We ran harmonic transition-state theory on rev-vdW-DF2 on the reaction cyclo[CCCH2CH2CCHCH2CH]* → cyclo[CCCH2CH2CCCH2CH]* + H* on Rh(211) (remark: this method missed its lab check on barriers) and found that its log10 of the forward rate constant in s⁻¹ (200 °C) is 11.2, its log10 of the forward rate constant in s⁻¹ (300 °C) is 11.5, its log10 of the forward rate constant in s⁻¹ (400 °C) is 11.7 and its log10 of the backward rate constant in s⁻¹ (300 °C, per site at unit coverages) is 4.7.